r2SCAN run on Zn3Sn3Sb4P2 (Cm) finished: theoretical density = 5.386 g/cm^3, mean distance to the closest neighbouring atom = 2.531 Å, a-axis lattice constant = 7.452 Å, lattice parameter b = 12.93 Å, unit-cell parameter c = 7.477 Å, β (conventional cell) = 109.5 degrees
r2SCAN run on calcium manganese oxide (Ca2MnO3) (Immm) finished: theoretical density = 3.996 g/cm^3, mean distance to the closest neighbouring atom = 2.048 Å, a-axis lattice constant = 3.314 Å, lattice parameter b = 3.784 Å, unit-cell parameter c = 12.13 Å, mean bond length between the Ca site and its 7 nearest neighbours = 2.471 Å
r2SCAN run on Ta-W compound TaW4 (R-3m) finished: theoretical density = 18.73 g/cm^3, mean distance to the closest neighbouring atom = 2.746 Å, a-axis lattice constant = 4.512 Å, unit-cell parameter c = 13.82 Å, mean bond length between the W site and its 8 nearest neighbours = 2.761 Å
HSE06 run on scandium sulfide (Sc2S3) (Pbcn) finished: theoretical density = 3.022 g/cm^3, mean distance to the closest neighbouring atom = 2.548 Å, a-axis lattice constant = 9.367 Å, lattice parameter b = 6.488 Å, unit-cell parameter c = 6.729 Å, mean bond length between the Sc site and its 6 nearest neighbours = 2.593 Å; vs experiment: Sc2S3 (Fddd): density 2.91 g/cm³
r2SCAN run on Mg-Sc-Os compound Mg3Sc2Os (P4/mmm) finished: theoretical density = 4.648 g/cm^3, mean distance to the closest neighbouring atom = 2.931 Å, a-axis lattice constant = 3.238 Å, unit-cell parameter c = 12.03 Å, mean bond length between the Os site and its 8 nearest neighbours = 2.754 Å
HSE06 run on KN3 (R-3m) finished: theoretical density = 1.612 g/cm^3, mean distance to the closest neighbouring atom = 1.600 Å, a-axis lattice constant = 4.221 Å, unit-cell parameter c = 16.24 Å, mean bond length between the K site and its 6 nearest neighbours = 2.879 Å; vs experiment: KN3 (body-centred tetragonal, I4/mcm): density 2.04 g/cm³
r2SCAN run on Y-Cu-Zn compound Y3CuZn2 (P-3m1) finished: theoretical density = 5.792 g/cm^3, mean distance to the closest neighbouring atom = 3.039 Å, a-axis lattice constant = 4.988 Å, unit-cell parameter c = 6.134 Å, mean bond length between the Cu site and its 8 nearest neighbours = 3.048 Å
r2SCAN run on LiAl2NbO6 (R3) finished: theoretical density = 4.388 g/cm^3, mean distance to the closest neighbouring atom = 1.893 Å, a-axis lattice constant = 4.965 Å, unit-cell parameter c = 13.29 Å, mean bond length between the Al site and its 6 nearest neighbours = 1.923 Å